DFT results

DFT-r2SCAN predicts that hexagonal Al3PtTa2 [P63/mmc, no. 194] has an optical reflectance for 589 nm light of 49.20 %, an index of refraction n for 589 nm light of 3.304, an extinction coefficient k at 589 nm of 2.737, an index of refraction n for 193 nm light of 2.137 and an extinction coefficient k at 193 nm of 2.268.
DFT (LDA) predicts that a neutral Ge-site vacancy (10-fold site) in orthorhombic Ti2SiGe3 [C222, no. 21] (relative to the pure elements, supercell of 36 atoms) (remark: doubtful: it includes the strain energy of another functional's geometry) has an E_f of 2.0 eV.
DFT-r2SCAN predicts that tetragonal Ag2ClI [I-42d, no. 122] has a bulk modulus K of 31 GPa.
PET-OMAD-S (machine-learned potential) gives a Mg-for-Al substitution in Cr3Si-type AlMo3 (1 out of 8) a substitution energy E_sub of 2.0 eV.
DFT-HSE06 gives a (110)-oriented surface of tetragonal Pd5Zr3 [P4/mmm, no. 123] (thickness t = 4.9 Å) a calculated bandgap energy of 0.0 eV.
DFT-PBEsol predicts that a W-for-Sc substitution in tetragonal Ga2CuSc [P4/mmm, no. 123] (1 out of 8) has a substitution energy E_sub of 1.6 eV.
DFT-PBEsol predicts that a neutral Rh-on-Ir antisite defect (next to 9 Ir and 3 Rh) in rhombohedral RhIr4 [R-3m, no. 166] (supercell size: 35 atoms, chemical potential limit: Rh-rich) has an E_f of -0.1 eV.
DFT-r2SCAN gives a (110)-oriented surface of tetragonal CuRu4Zr5 [P4/mmm, no. 123] (thickness t = 9.1 Å) a surface energy of 2.1 J/m^2.